With MACE-MPA-0 (machine-learned potential), we obtain for HfZrAg [I4mm] a ΔHf of -0.11 eV/atom.
With r²SCAN+D3(BJ), we obtain for MgCd₂Cl₆ [C2/m] a ΔHf of -1.68 eV/atom.
Calculations on Ni₂CuIn₂ [P3m1] with BLYP (remark: doubtful: it includes the strain energy of another functional's geometry) yield a ΔHf of 0.01 eV/atom.
Calculations on Ta₃Al₂C [P4₁32] with r²SCAN+rVV10+SOC yield a ΔHf of -0.55 eV/atom.
Calculations on a sheet of Sc₂STe₂ [Cm] (1 monolayer) with r²SCAN+D3(BJ) yield a ΔHf of -1.44 eV/atom.
Calculations on IrAlO₄ [I4₁md] with MACE-MPA-0 (machine-learned potential) yield a ΔHf of -1.80 eV/atom.
With SevenNet-0 (machine-learned potential), we obtain for NiHfAs₂ [Pnma] a ΔHf of -0.66 eV/atom.
With DFT (r2SCAN), we obtain for CrCo5 [Amm2] (remark: doubtful: it includes the strain energy of another functional's geometry) a ΔHf of 0.16 eV/atom.
With DFT (LDA), we obtain for Ti₃Fe₅RuSi₂Ge [Cm] (remark: doubtful: it includes the strain energy of another functional's geometry) a ΔHf of -0.78 eV/atom.
With optB86b-vdW, we obtain for YRuIrSi2 [I-4m2] (remark: doubtful: it includes the strain energy of another functional's geometry) a ΔHf of -1.01 eV/atom.
With hybrid DFT (HSE06), we obtain for CaSn₂Bi₂ [Cmcm] (remark: doubtful: it includes the strain energy of another functional's geometry) a ΔHf of -0.25 eV/atom.
With DFT (r2SCAN), we obtain for RhAu8 [I4/mmm] a ΔHf of 0.05 eV/atom.